DFT results

GaAlO3 (R3c), (11-20) surface, 4.9 Å film by PBEsol → electron affinity (EA) 4.80 eV